Simulation summary

Compound, System, Functional, Remark, Result
pristine (110) facet of rutile-type SnO2, "C atom (in C5H7O2; bonded to 3 H and C; one of 2 alike) of reacted acetylacetone (enol) (split into C5H7O2 (on Sn) and H (on O)), coverage 0.78 per nm²", HSE06 ΔSCF on r2SCAN+rVV10 geometries, "its lab check passed, but had no case like this; other products may be lower", "core-level C 1s binding energy (from the vacuum level of the adsorbate-free surface, calibrated to one measured line) 290.97 eV"
aqueous H3PO4-assisted hydrolysis intermediate for Si-O bond scission in the SiO2 model cluster Si(OSiH3)2(OH)-OH, "3 further explicit waters, etchant at 1 mol/L, associative path; at this point: adduct", B3LYP-D4/C-PCM, -, Si-O distance (bond to the leaving group) 1.651 Å
atomic Si adsorbed on Si-terminated NiSi2(111) precovered with 15.6 Si per nm², 1.15 nm² cell, optB88-vdW//rev-vdW-DF2, the same calculation in rev-vdW-DF2 missed its lab check on clean surfaces; the surface itself rearranges, formation energy (against SiH4(g) and H2(g)) 0.64 eV; change in adsorption energy from the clean surface (positive if weaker) 0.72 eV
gas-phase protolysis SiH3N(CH3)2 + (CH3)2NNH2 → SiH2(N(CH3)2)(NHN(CH3)2) + H2, -, ωB97X-D3(BJ), -, "activation entropy at 298 K and 1 bar (from separated reactants, singlet path) -191.9 J/(mol K); zero-point contribution to the activation enthalpy (from separated reactants, singlet path) -4.1 kJ/mol"